DFT results

Ti3GaC4 (Pm-3m, cubic) by r2SCAN -> density 5.29 g/cm³, energy above competing phases 421 meV/atom, cohesive energy 6.23 eV/atom, states at Fermi level 0.26 per eV per atom
SmInS3 (Pmc21, orthorhombic) by HSE06+D3 -> density 5.39 g/cm³, energy above competing phases 23 meV/atom; vs lab value: SmInS3 (orthorhombic, Pbam): density = 5.08 g/cm³ (directly measured density)
SmAcBe2O5 (Cc, monoclinic) by r2SCAN -> density 7.62 g/cm³, energy above competing phases 34 meV/atom
Sn3Ge (Pna21) by r2SCAN -> density 5.57 g/cm³, energy above competing phases 38 meV/atom, states at Fermi level 0.01 per eV per atom
Cu37Ga9Si6 (R3m, rhombohedral) by PBEsol -> density 8.34 g/cm³, energy above competing phases 21 meV/atom, states at Fermi level 0.16 per eV per atom
Ra6BaIr2Te2 (P-3m1, trigonal) by r2SCAN+rVV10 -> density 6.86 g/cm³, energy above competing phases 149 meV/atom, cohesive energy 3.63 eV/atom, states at Fermi level 0.71 per eV per atom
Au3Si4P4H (P3m1, trigonal) by r2SCAN -> density 5.94 g/cm³, energy above competing phases 59 meV/atom, cohesive energy 3.89 eV/atom, states at Fermi level 0.08 per eV per atom
Tl4RaSe7 (Pmn21, orthorhombic) by r2SCAN+rVV10 -> density 7.20 g/cm³, energy above competing phases 63 meV/atom, cohesive energy 3.09 eV/atom
PbCu2O2 (C2/c, monoclinic) by r2SCAN+U -> density 8.06 g/cm³, energy above competing phases 1 meV/atom
Tl3TaS2 (P-6m2, hexagonal) by r2SCAN+rVV10 -> density 10.06 g/cm³, energy above competing phases 20 meV/atom, cohesive energy 4.26 eV/atom, states at Fermi level 0.43 per eV per atom
CaPb5 (Cmmm, orthorhombic) by r2SCAN -> density 9.80 g/cm³, energy above competing phases 29 meV/atom, cohesive energy 2.94 eV/atom, states at Fermi level 0.38 per eV per atom
InAlTe2ICl (P3m1) by r2SCAN+rVV10 -> density 4.38 g/cm³, energy above competing phases 45 meV/atom, cohesive energy 3.15 eV/atom
ZnIn3S4 (R-3m, rhombohedral) by r2SCAN -> density 4.18 g/cm³, energy above competing phases 75 meV/atom, cohesive energy 3.26 eV/atom
PdRe2O8 (Fddd, orthorhombic) by vdW-DF3-opt2 -> density 5.77 g/cm³, energy above competing phases 53 meV/atom
Ba5In2Se6 (R-3m) by r2SCAN -> density 5.09 g/cm³, energy above competing phases 30 meV/atom, cohesive energy 4.23 eV/atom
Cu3ZrTeI5 (Cm, monoclinic) by r2SCAN+rVV10 -> density 5.57 g/cm³, cohesive energy 3.35 eV/atom